Ni4Al in I4/m | r2SCAN+rVV10 | largest atomic moment 0.43 μB | magnetisation 0.33 T | size of the spin polarisation at Fermi level 53 % | lead of parallel spins over the best other order 15 meV per magnetic atom